Simulation summary

* Sc2ZnC2 (I4/mmm): HSE06 calculated bandgap energy 0.00 eV
* HgCuO₂ (C2/m), temperature: 300, grain: 50: Boltzmann equation in PET-OMat, on a structure that the potential relaxed and DFT didn't mean phonon thermal conductivity κ_ph at room temperature and 50 nm grain size from the Boltzmann transport equation with a machine-learned interatomic potential 6.13 W m-1 K-1
* MnCoSi4 (Cmce), (101) surface, no spin: r2SCAN work function Φ 4.95 eV
* molybdenum oxytetrafluoride (P4/n), (110) slab: r2SCAN ionization potential (IP) 10.52 eV
* TiPbRa₂O₆ (Fm3̄m), (331) slab: r2SCAN ionization potential (IP) 4.69 eV
* Be₂SeS (R3m), temperature: 300: Boltzmann equation in PET-MAD, on a structure that the potential relaxed and DFT didn't mean LTC at room temperature (phonon Boltzmann equation, machine-learned force field) 76.76 W m-1 K-1, highest principal lattice thermal conductivity at room temperature from the Peierls–Boltzmann equation with a machine-learned force field 86.54 W m-1 K-1, smallest principal value of the MLIP-based BTE lattice thermal conductivity tensor at room temperature 57.19 W m-1 K-1, lattice thermal conductivity anisotropy ratio κ_max/κ_min at room temperature (BTE, machine-learned potential) 1.51, average isotopically pure lattice thermal conductivity at room temperature (BTE, machine-learning potential) 104.14 W m-1 K-1, average phonon linewidth as a percentage of frequency at room temperature from a BTE calculation with a machine learning potential (MLP) 0.28 %
* pilsenite (Bi4Te3) (R-3m): rev-vdW-DF2 magnetic moment 0.00 Bohr magnetons per atom
* BeB₂O₄ (I4̄2d): r2SCAN shear modulus G 203 GPa, Young's modulus 494 GPa